Simulation summary

Crystal; Space group; Case; Theory; Refractive index at 589 nm, if that lies below the direct gap; Birefringence at 589 nm, if that lies below the direct gap
Ba(N₃)Cl; #11; gap: HSE06, wavelength: 589, thickness: 500; r2SCAN with independent particles and HSE06's gap, at 589 nm; 1.89; 0.591
Sb₁₆O₂₃; #113; gap: HSE06, wavelength: 589, thickness: 500; r2SCAN with independent particles and HSE06's gap, at 589 nm; 2.22; 0.061
niobia (Nb₂O₅); #141; gap: G0W0, wavelength: 589, thickness: 500; r2SCAN with independent particles and G0W0's gap, at 589 nm; 2.35; 0.212
LuAlF₆; #148; gap: HSE06, wavelength: 589, thickness: 500; r2SCAN with independent particles and HSE06's gap, at 589 nm; 1.40; 0.000